DFT results

- an O vacancy holding one H in amorphous InGaZnO4 (cooled at 270 K/ps), charge +1, with H bonded to Zn at 1.66 Å, Zn at 1.76 Å, and 2.79 Å from the nearest O: r²SCAN (remark: a learned potential made the glass; this method's wavenumbers just missed their lab check) highest harmonic wavenumber of H 1439 cm-1, Bader charge of H -0.45 e